hexagonal SiC (carborundum) (P6̄m2)
functional: rSCAN
remark: doubtful: it includes the strain energy of another functional's geometry
ΔE relative to P63mc (form 1): 1450 meV per atom

6H-zinc monosulfide, initial space group P63mc, form 2
functional: r²SCAN
ΔE relative to P63mc (form 1): -0.22 meV per atom